First-principles data

With PBEsol at r2SCAN's lattice, we obtain for a P atom occupying a Te lattice site (P_Te) in zinc blende ZnTe (charge -1, Td symmetry, local vibrational mode: the 2nd highest of 2, mostly of atoms other than the defect's P) (remark: may lie within the host's longitudinal optical band) a harmonic wavenumber (64-site cell, one k-point) of 203 cm-1.

Calculations on a Cl atom (bonded to 2 Zn of the surface) of reacted SiH2Cl2 (split into ClFH2Si (with F from the slab, with no bond to the surface) and Cl (on Zn)) on fluorinated wurtzite-phase ZnO(10-10) carrying 11.9 F/nm² (coverage 0.75 per nm²) with PBEsol ΔSCF on r2SCAN+rVV10 geometries (remark: not checked against measurements; the surface is metastable, as it has a lower form; other products may be lower) yield a core-level Cl 2p3/2 binding-energy shift (relative to Cl bonded to Si in gaseous SiH2Cl2) of -1.12 eV.

With PBEsol ΔSCF on r2SCAN+rVV10 geometries, we obtain for a surface Hf atom (bonded to 6 O, and to N of the adsorbate; 3.2 Å below the adsorbate-free surface's top heavy atom) beside intact adsorbed tBuNH2 on a-HfO2 with OH coverage of 6.7 nm⁻² (coverage 0.84 per nm²) (remark: its lab check passed, but had no case like this; one small patch, and a learned potential made the glass; less sure for a transition metal in a compound) a core-level Hf 4f7/2 binding-energy shift (relative to the substrate's own line) of 0.18 eV.

Calculations on gaseous Ir(CNMe) (name: (methyl isocyanide)iridium) with binary-encounter-Bethe (BEB) theory on G0W0 levels//ωB97X-D3(BJ) (remark: not checked against measurements) yield an electron-impact ionization rate coefficient (Maxwellian electrons, kT = 2 eV) of 1.8e-15 m³/s, an electron-impact ionization rate coefficient (Maxwellian electrons, kT = 3 eV) of 8.9e-15 m³/s, an electron-impact ionization rate coefficient (Maxwellian electrons, kT = 5 eV) of 3.9e-14 m³/s and an electron-impact ionization rate coefficient (Maxwellian electrons, kT = 10 eV) of 1.5e-13 m³/s.

With B3LYP-D4/C-PCM with no outer waters, we obtain for aqueous [Ni(C3H4N2)2(OH)(H2O)3]⁺ (octahedral, triplet, ligand bound by 2 ring N, protonated at ring N ×2; ligand, in any protonation state: imidazole) a O-H bond length of the most positive H of 0.971 Å, a zero-point energy of 609.9 kJ/mol and a coordination number of Ni of 6.

With ωB97X-D3(BJ), we obtain for the gas-phase SiHCl2CH2CH3 + Zn(C2H5)2 ligand-exchange product complex before dissociation into SiHCl(CH2CH3)2 and Zn(C2H5)Cl (singlet) an entropy at 298 K and 1 bar relative to the separated reactants of -172.7 J/(mol K), a Cl-Zn distance (additional bond between the two reactants) of 2.73 Å, a Cl-Zn Mayer bond order (additional bond between the two reactants) of 0.19 and a total Hirshfeld charge on the first reactant's atoms of -0.18 e.

Calculations on In on the P site (In_P) in ZB indium phosphide (charge +2, spin 1, about C3v symmetry, nucleus: In with 4 P at 2.55 to 2.59 Å, 6.3 Å from the atom with the most spin, mean of 3 alike) with DD-PBE0 on HSE06 geometries (remark: the ground state is unsure) yield a net spin on the atom (in its Voronoi cell) of 0.011 electrons.

With rev-vdW-DF2, we obtain for the reaction Rh(CH2CHCH2)(CO)2* → Rh(CO)2* + CH2CHCH2* on Si-terminated MnP-type RhSi(011) (axes b < a < c) precovered with 20.2 Rh per nm² (1.58 nm² cell) (remark: this method missed its lab check on clean surfaces' barriers; the surface itself rearranges) an energy of the transition state relative to the gas-phase reactant of -4.37 eV and an energy of the transition state less that on the clean surface, both relative to the gas of -1.69 eV.